{"formula": "alpha-TeO2", "sg": "P4_12_12", "case": "point defect B_O", "xc": "DFT-r2SCAN", "remark": "this charge state isn't settled", "distance from the B atom to its nearest neighbour, O (charge +5) [Å]": 1.36, "displacement of the B atom from the lattice site (charge +5) [Å]": 2.03, "distance from the B atom to its nearest neighbour, O (charge +3) [Å]": 1.38, "displacement of the B atom from the lattice site (charge +3) [Å]": 2.33, "distance from the B atom to its nearest neighbour, O (charge +1) [Å]": 1.38, "displacement of the B atom from the lattice site (charge +1) [Å]": 2.47}
{"formula": "WO3", "sg": "P2_1/c", "case": "point defect B_i", "xc": "DFT-HSE06", "distance from the B atom to its nearest neighbour, O (charge +3) [Å]": 1.37, "distance from the B atom to its nearest neighbour, O (charge +2) [Å]": 1.36, "distance from the B atom to its nearest neighbour, O (charge +1) [Å]": 1.35}
{"formula": "wurtzite BeO", "sg": "P6_3mc", "case": "point defect B_i", "xc": "DD-RSH-CAM", "remark": "the guest may have taken a host atom's site", "distance from the B atom to its nearest neighbour, O (charge +3) [Å]": 1.45}
{"formula": "Si2ON2", "sg": "Cmc2_1", "case": "point defect B_i", "xc": "DFT-r2SCAN", "distance from the B atom to its nearest neighbour, O (charge +3) [Å]": 1.35, "distance from the B atom to its nearest neighbour, O (charge +2) [Å]": 1.50, "distance from the B atom to its nearest neighbour, N (charge +1) [Å]": 1.41, "distance from the B atom to its nearest neighbour, O (charge 0) [Å]": 1.23, "distance from the B atom to its nearest neighbour, O (charge -1) [Å]": 1.28, "distance from the B atom to its nearest neighbour, O (charge -2) [Å]": 1.40}
{"formula": "rhombohedral BaTiO3", "sg": "R3m", "case": "point defect B_O", "xc": "DD-RSH-CAM", "distance from the B atom to its nearest neighbour, O (charge +5) [Å]": 1.37, "displacement of the B atom from the lattice site (charge +5) [Å]": 2.41, "distance from the B atom to its nearest neighbour, O (charge +4) [Å]": 1.36, "displacement of the B atom from the lattice site (charge +4) [Å]": 2.47, "distance from the B atom to its nearest neighbour, Ti (charge -2) [Å]": 2.06, "displacement of the B atom from the lattice site (charge -2) [Å]": 0.05}
{"formula": "alpha-quartz GeO2", "sg": "P3121", "case": "B on O's site", "xc": "DFT-HSE06", "distance from the B atom to its nearest neighbour, O (charge +3) [Å]": 1.32, "displacement of the B atom from the lattice site (charge +3) [Å]": 2.89, "distance from the B atom to its nearest neighbour, O (charge +1) [Å]": 1.31, "displacement of the B atom from the lattice site (charge +1) [Å]": 2.52, "distance from the B atom to its nearest neighbour, O (charge -1) [Å]": 1.29, "displacement of the B atom from the lattice site (charge -1) [Å]": 0.27}
{"formula": "hexagonal La2O3", "sg": "P-3m1", "case": "B on O's site, on the 1a site with 6 La + 6 O neighbours at a mean 2.94 Å", "xc": "DD-RSH-CAM", "distance from the B atom to its nearest neighbour, O (charge +5) [Å]": 1.36, "displacement of the B atom from the lattice site (charge +5) [Å]": 0.77, "distance from the B atom to its nearest neighbour, O (charge +3) [Å]": 1.40, "displacement of the B atom from the lattice site (charge +3) [Å]": 0.33, "distance from the B atom to its nearest neighbour, O (charge +1) [Å]": 1.43, "displacement of the B atom from the lattice site (charge +1) [Å]": 0.21}
{"formula": "ferroelectric orthorhombic HfO2", "case": "point defect B_i", "xc": "DD-RSH-CAM", "distance from the B atom to its nearest neighbour, O (charge +3) [Å]": 1.43, "distance from the B atom to its nearest neighbour, O (charge +1) [Å]": 1.43, "distance from the B atom to its nearest neighbour, O (charge -1) [Å]": 1.48}
{"formula": "monoclinic ZrO2", "case": "point defect B_O, on the 4e site with 3 Zr + 1 O neighbours at a mean 2.21 Å", "xc": "DFT-HSE06", "distance from the B atom to its nearest neighbour, O (charge -1) [Å]": 1.51, "displacement of the B atom from the lattice site (charge -1) [Å]": 1.21, "distance from the B atom to its nearest neighbour, Zr (charge -3) [Å]": 2.17, "displacement of the B atom from the lattice site (charge -3) [Å]": 0.99}
{"formula": "ZnInGaO4", "sg": "R3m", "case": "point defect B_i", "xc": "DD-RSH-CAM", "remark": "this charge state isn't settled", "distance from the B atom to its nearest neighbour, O (charge +3) [Å]": 1.36}
{"formula": "C-type Y2O3", "case": "point defect B_O", "xc": "DD-RSH-CAM", "distance from the B atom to its nearest neighbour, O (charge +2) [Å]": 1.39, "displacement of the B atom from the lattice site (charge +2) [Å]": 2.33, "distance from the B atom to its nearest neighbour, O (charge 0) [Å]": 1.49, "displacement of the B atom from the lattice site (charge 0) [Å]": 1.68, "distance from the B atom to its nearest neighbour, O (charge -1) [Å]": 1.61, "displacement of the B atom from the lattice site (charge -1) [Å]": 1.67}
{"formula": "alpha-SnO", "sg": "P4/nmm", "case": "B on Sn's site", "xc": "DD-RSH-CAM", "distance from the B atom to its nearest neighbour, O (charge +1) [Å]": 1.36, "displacement of the B atom from the lattice site (charge +1) [Å]": 1.28}